Computed values

formula; system; functional; remark; potential energy U, with U = 0 for the slab at rest and the projectile infinitely far away [eV]
bare W(110) surface; one impact of a neutral 50 eV Ar atom, θ_i = 30° from the normal, impact parameters b_1 = 1.73 Å and b_2 = 0.96 Å (both top-layer W), T_s = 0 K, at F_max on the projectile; RPBE on r2SCAN geometries; "not checked against measurements; one trajectory, not a mean"; 34.34
H-terminated Si(100)-(2×1) (one H per dimer atom); one impact of a neutral 25 eV H atom, incident along the surface normal, aim point 0.1 Å from the topmost Si, trajectory 0.58 Å from H (1.4 Å above the top) and 0.10 Å from a top Si, T = 0 K, at peak force on the projectile; r²SCAN; "not checked against measurements; the pseudopotentials make the closest collision's repulsion too low; one trajectory, not a mean"; 20.74